Computed values

1. Si atom jump along Si(0)–Si(2+)–O (entry 7, d(Si–Si) = 2.40 Å, θ(Si–O–Si) = 136°) in Si(001)/SiO2 interface model A: HSE06 (VASP, on a learned potential's structure, hybrid on mesh: True, mesh: 2) energy of formation relative to the atom in the silicon crystal 3.31 eV